First-principles data

Q: What does rev-vdW-DF2 give for the surface reaction MoO₂I₂(ads) + B(ads) → MoO₂I(ads) + BI(ads) on Mo(110) (remark: this method missed its lab check)?
A: The E_act vs. separately adsorbed reactants is 1.06 eV.

Task: estimate the RPBE//rev-vdW-DF2 result for the reaction Ru(Me-amd)2(CO)2* + O* → Ru(CH3NC(CH3)NCH2)(Me-amd)(CO)2* + OH* on Ru(10-15) (Me-amd: N,N'-dimethylacetamidinate).
Answer: E_act vs. separately adsorbed reactants 1.99 eV

Task: estimate the optB88-vdW//rev-vdW-DF2 result for the reaction Rh(acac)(CO)2* + O* → Rh(CH3C(O)CHC(CH2)O)(CO)2* + OH* on Rh(211) (acac: acetylacetonate) (remark: the same calculation in rev-vdW-DF2 missed its lab check).
Answer: E_act vs. separately adsorbed reactants 1.42 eV